Crystal & Symmetry & Case & Functional & Sr surface-atom displacement along the outward normal, referenced to the slab center [Å] & Pt surface-atom displacement along the outward normal, referenced to the slab center [Å] \\
\hline
Sr-Pt-Al compound SrPt₃Al₂ & P6/mmm & (10-10) facet, half a plane of SrPt termination above Al & r2SCAN meta-GGA & -0.20 & -0.13 \\